Simulation summary

Crystal; Symmetry; System; Method; Remark; Computed energy band gap [eV]; experiment
orthorhombic W4MnCr7Ge2Si2; No. 42; -; PBEsol+DMFT; -; 0.00; -
Ti5Pt4Pd; P4/mmm; -; r²SCAN+D3(BJ)-ATM+SOC; -; 0.00; -
monoclinic Ti2Nb2CN3(010) slab; No. 12; 4.6 Å film; HSE06; -; 0.00; -
hexagonal Hf4AlC2Se(11-20) slab; No. 187; 8.3 Å film; LDA; -; 0.00; -
trigonal MnNi3Zn2(10-10) slab; No. 164; 7.0 Å film; HSE12; -; 0.00; -
monoclinic CsTlCu2Ti2Se6; No. 6; -; PBEsol; doubtful: the gap is so narrow that the bands may be crossed or inverted; 0.12; -
monoclinic ordered Al0.8Ga0.2P0.6As0.4(010) slab; No. 8; 3.9 Å film; HSE06; -; 2.85; -
monoclinic La3Pt2Si4; No. 12; -; r²SCAN+SOC; -; 0.00; -
triclinic Ag3PtAu4Al8; No. 1; -; r2SCAN; -; 0.00; -
orthorhombic Zr2In; No. 63; -; PBEsol; -; 0.00; -
orthorhombic TlPS3(110) slab; No. 71; 10.2 Å film; HSE06; -; 2.96; -
GdPdBi; -; (110) film, about 12 Å thick; HSE12s; -; 0.00; -
AuCu3-type USn3(111) slab; -; 5.2 Å film; LDA; not the ground state; 0.00; bulk USn3 (Pm-3m): band gap 0 eV (a metal, no gap)
InSn2Te3; P-3m1; (11-20) surface, 8.8 Å film; PBEsol; -; 0.00; -
hexagonal CaMg3(10-11) slab; No. 194; 11.8 Å film; r²SCAN+D4; -; 0.00; -
cubic TiCrIrZn; No. 216; -; HSE12; -; 0.00; -